{"formula": "HfO2 (polar orthorhombic Pca2₁) doped with Mg on 3.12% of the cation sublattice and charge-balanced by vacancies on 1.56% of O sites", "case": "(111) layer biaxially strained by -1%, one Hf31MgO63 quasirandom cell, no configurational averaging", "xc": "DFT-r2SCAN", "remark": "not checked against measurements", "calculated electronic band gap (counting any defect levels) [eV]": 4.3}
{"formula": "pristine (100) surface of TiN", "case": "reaction imidazole → C3H3N2* + H* (by C-H scission, with the H going to the surface's N), 10 Pa gas pressure, 1.16 nm² cell", "xc": "transition-state theory on optB88-vdW//r2SCAN+rVV10", "remark": "r2SCAN+rVV10 missed its lab check on sticking probabilities; its electronic state is in doubt; with estimated vibrations", "log10 of the rate constant from the adsorbed state in s⁻¹ at 250 °C": 2.6}
{"formula": "Si-N cleavage reaction in the SiN_x wet etch by aqueous HF (model cluster Si(NH2)(OH)2-N(SiH3)2)", "case": "associative pathway, 3 additional explicit waters, etchant concentration 1 mol/L", "xc": "ωB97M-V/C-PCM//B3LYP-D4", "remark": "this method missed its lab check", "Gibbs energy ΔG of the post-reactive complex relative to the reactants at infinite separation (25 °C) [kJ/mol]": -64.8}
{"formula": "Cu", "sg": "Fm-3m", "case": "in shear on (110) along [001], other stresses relaxed", "xc": "DFT-PBEsol", "remark": "the same calculation in r2SCAN missed its lab check; in r2SCAN an instability sets in before the peak", "ideal shear strength (ISS) taken as the first peak in true stress [GPa]": 16.9}
{"formula": "the gas-phase dissociation CaI → Ca + I", "xc": "B2GP-PLYP-D3(BJ)//ωB97X-D3(BJ)", "remark": "not checked against measurements", "0 K bond dissociation energy [eV]": 2.85}
{"formula": "diamond cubic Si", "sg": "Fd-3m", "case": "Pt on Si's site next to interstitial H, net spin 0 μB at charge +1 and 1 μB at charge 0", "xc": "DD-r2SCAN", "remark": "such values missed their lab check", "reorganization energy in charge state +1, from the optimized geometry of charge state 0 [eV]": 0.12, "Huang–Rhys factor in charge state +1, starting from the geometry of charge state 0": 7.9, "ħω_eff, charge state q = +1, along the +1/0 configuration coordinate [meV]": 15, "reorganization energy in charge state 0, from the optimized geometry of charge state +1 [eV]": 0.17, "Huang–Rhys factor in charge state 0, starting from the geometry of charge state +1": 13, "ħω_eff, charge state q = 0, along the +1/0 configuration coordinate [meV]": 13}
{"formula": "aqueous equilibrium [TiO(H2O)5]²⁺ + Cl⁻ + H⁺ ⇌ [TiCl(OH)(H2O)4]²⁺ + H2O", "xc": "ωB97M-V/C-PCM//B3LYP-D4 with no outer waters and a literature proton hydration energy", "remark": "not checked against measurements, and ωB97M-V/SMD's mean absolute error on binding constants is 8.1 log units", "common logarithm of the reaction equilibrium constant at 25 °C": -7.5}
{"formula": "Os grown pseudomorphically on Nb(100)", "case": "3 monolayers", "xc": "r2SCAN+rVV10", "WF [eV]": 4.36, "minimum first-layer–substrate Nb distance [Å]": 2.74, "q_Bader per atom (first layer) [e]": -0.75, "magnitude of the topmost atomic layer's Hirshfeld magnetic moment per atom (spin only) [Bohr magnetons]": 0.26, "top-layer d-band centroid relative to the Fermi energy [eV]": -1.77}
{"formula": "a-InGaZnO (In:Ga:Zn = 1:1:2)", "case": "O atom (bonded to 2 Ga and 1 Zn; 2.57 Å from the defect) at an O vacancy holding one H (charge -1; as H on metal; the missing O was bonded to 1 Ga and 2 Zn; nearest metals Ga at 1.8 Å, Zn at 2.0 Å, Zn at 2.6 Å, Zn at 3.2 Å and Zn at 3.7 Å)", "xc": "HSE06 on r2SCAN geometries", "remark": "such values missed their lab check; a learned potential made the glass; it may ionize in a larger cell; metals trap two of the electrons, and in HSE06 such forms are almost never as stable as charge +1; includes a lasting rearrangement of the glass", "electric quadrupole coupling constant C_Q of the O-17 nucleus [MHz]": 5.68}
{"formula": "orthorhombic nickel silicide (NiSi)", "sg": "Pnma", "case": "suspended (010)-oriented film, 1.17 nm in thickness,, 7-atomic-layer slab, ordered H adsorption on the top side at a coverage of 3.5 × 10¹⁴ atoms/cm², conduction along [001] at 300 K", "xc": "PBEsol on rescaled r2SCAN geometries", "remark": "not checked against measurements", "G_ball/W (ΔEF = -0.2 eV) [G₀/nm]": 5.39, "G_ball/W (ΔEF = -0.1 eV) [G₀/nm]": 5.60, "G_ball/W (ΔEF = +0.1 eV) [G₀/nm]": 5.68, "G_ball/W (ΔEF = +0.2 eV) [G₀/nm]": 4.99}
{"formula": "SiF3N(CH3)2* → SiF2N(CH3)2* + F* on the Si-terminated CoSi2(111) surface", "xc": "harmonic transition-state theory on r2SCAN+rVV10//rev-vdW-DF2", "remark": "the same calculation in rev-vdW-DF2 missed its lab check on barriers; the saddle is mainly another motion than the bond's breaking", "log10 of the forward rate coefficient in s⁻¹ at 200 °C": 6.7, "log10 of the forward rate coefficient in s⁻¹ at 300 °C": 7.5, "log10 of the forward rate coefficient in s⁻¹ at 400 °C": 8.0, "log10(k_rev/s⁻¹) at 300 °C, per site at unit coverages": 0.7, "log10 of the reaction probability per incident gas molecule at 300 °C": -4.9}
{"formula": "the asymmetric 42° grain boundary (1 0 0)/(3 2 0) in δ-Ni2Si", "xc": "LAK + Landauer transport", "remark": "the same calculation in r2SCAN missed its lab check on pure metals' clean boundaries; may depend on the cell's size; a form of nearly equal energy has another resistance", "specific resistance [fΩ m²]": 1.99, "mean electron reflectivity seen from the (1 0 0) grain [%]": 56.9, "mean electron reflectivity seen from the (3 2 0) grain [%]": 56.6, "ballistic Landauer conductance per unit area [×10¹⁵ S/m²]": 0.2850}
{"formula": "O⁻ + MoOCl2⁺ ion-pair channel of gas-phase MoO2Cl2 under electron impact", "xc": "CCSD(T)//ωB97X-D3(BJ)", "remark": "not checked against measurements; some of this molecule's thresholds have a large triples correction", "thermochemical threshold at 0 K [eV]": 13.97}
{"formula": "zinc-blende GaAs", "sg": "F-43m", "case": "C on Ga's site, charge +1, no free-carrier scattering, 1e20 defects/cm³", "xc": "PBEsol (partly with r2SCAN force constants) + T-matrix and Boltzmann transport", "remark": "the same calculation in r2SCAN missed its lab check on dopants that give free carriers; the defect's scattering is probably a little low", "mode-averaged phonon-defect scattering rate at 0.5 THz with only the interatomic force constants (IFCs) perturbed [ns⁻¹]": 0.0081, "mode-averaged phonon-defect scattering rate at 1 THz with only the interatomic force constants (IFCs) perturbed [ns⁻¹]": 0.24, "mode-averaged phonon-defect scattering rate at 1.5 THz with only the interatomic force constants (IFCs) perturbed [ns⁻¹]": 3.9, "mode-averaged phonon-defect scattering rate at 2 THz with only the interatomic force constants (IFCs) perturbed [ns⁻¹]": 26, "mode-averaged phonon-defect scattering rate at 3 THz with only the interatomic force constants (IFCs) perturbed [ns⁻¹]": 65, "mode-averaged phonon-defect scattering rate at 4 THz with only the interatomic force constants (IFCs) perturbed [ns⁻¹]": 9.6}
{"formula": "gas-phase dissociative electron attachment e⁻ + ZrCl3(NEtMe) → ZrCl2(NEtMe) + Cl⁻", "xc": "PBE0-D3(BJ)//ωB97X-D3(BJ)", "remark": "not checked against measurements", "thermochemical threshold at 0 K [eV]": 1.47}
{"formula": "zircon (ZrSiO4)", "case": "As dopant on an O site", "xc": "DFT-HSE06", "As–Si nearest-neighbour bond length for charge 0 [Å]": 2.11, "arsenic displacement from the lattice site in the 0 charge state [Å]": 0.31, "As–Si nearest-neighbour bond length for charge -1 [Å]": 2.07, "arsenic displacement from the lattice site in the -1 charge state [Å]": 0.64}
{"formula": "product complex of the gas-phase protolysis Mo(CH2CHCH2)Cp(CO)2 + HI → MoCpI(CO)2 + CH3CHCH2", "case": "spin singlet", "xc": "ωB97M-V//ωB97X-D3(BJ)", "remark": "not checked against measurements", "relative enthalpy ΔH at 298 K (isolated reactants taken as zero) [kJ/mol]": -92.1}
{"formula": "scandium-doped wurtzite AlN (25% of cation sites)", "case": "+2% biaxially strained (0001) film, disorder represented by a single Al36Sc12N48 SQS, concerted polarization flip through the flat-layered hexagonal structure", "xc": "HSE06 on r2SCAN+rVV10 geometries", "calculated electronic band gap (at the transition state) [eV]": 2.9}
{"formula": "isolated system of one neutral neon atom and one neutral platinum atom", "case": "lowest electronic state found, interaction energy divided by the bare nuclear Coulomb repulsion", "xc": "scalar-relativistic r2SCAN", "remark": "not checked against measurements", "screening function φ(0.6 Å)": 0.0340, "screening function φ(0.7 Å)": 0.0230, "screening function φ(0.8 Å)": 0.0159}
{"formula": "H2O adsorbed at the bare (-111) face of monoclinic HfO2", "case": "adsorbed as the whole molecule, 0.76 per square nanometre", "xc": "r2SCAN+rVV10", "remark": "at best metastable, as a reacted form is lower in r2SCAN+rVV10", "E_ads (negative for stable adsorption) [eV]": -1.45}
{"formula": "CH3N(CH2)CH2CN(CH3)CH3 + O → CH3N(CH)CH2CN(CH3)CH3 + OH reaction with all species adsorbed on Ni(111)", "xc": "harmonic transition-state theory on optB88-vdW//rev-vdW-DF2", "remark": "the same calculation in rev-vdW-DF2 missed its lab check on barriers", "log10 k_fwd (s⁻¹ per site, unit coverages) at 200 °C": -0.4, "log10 k_fwd (s⁻¹ per site, unit coverages) at 300 °C": 2.1, "log10 k_fwd (s⁻¹ per site, unit coverages) at 400 °C": 3.8, "log10(k_rev/s⁻¹) at 300 °C, per site at unit coverages": 4.5}
{"formula": "cubic C", "sg": "Fd-3m", "case": "O-Ge pair (O(C)–Ge(C)), lowest formation energy configuration for each q", "xc": "DFT-r2SCAN", "relaxation volume of the defect with charge 0 [Å3]": 12.7, "lower bound over defect orientations of the formation energy change per unit tensile biaxial strain in the (001) plane, defect charge 0 [meV/%]": -780, "upper bound over defect orientations of the formation energy change per unit tensile biaxial strain in the (001) plane, defect charge 0 [meV/%]": -350, "dE_f/dε for uniaxial stress ∥ [110] (ε > 0 in tension, q = 0, min. over orientations) [meV/%]": -494, "strain sensitivity of the defect formation energy under [110] uniaxial tensile stress, signed maximum over orientations (q = 0) [meV/%]": -83}
{"formula": "wurtzite AlN", "case": "Si dopant on a N site, net magnetization 1 μB (q = 0), 0 μB (q = -1)", "xc": "DFT-r2SCAN", "remark": "such barriers missed their lab check, and real ones can be far lower", "ΔEb for electron capture, q = 0 (classical, from potential energy curves along the configuration coordinate) [eV]": 1.18, "Marcus barrier for conduction-band electron capture by the 0 charge state [eV]": 1.17, "Marcus-theory energy barrier to hole capture, initial charge -1 [eV]": 1.14}
{"formula": "lanthanum-doped wurtzite AlN (33.3% of cation sites)", "case": "(0001) layer biaxially strained by +2%, one Al32La16N48 quasirandom cell, no configurational averaging", "xc": "r2SCAN+rVV10", "average Bader charge per Al atom [e]": 2.47, "average Bader charge per La atom [e]": 1.80, "average Bader charge per N atom [e]": -2.25}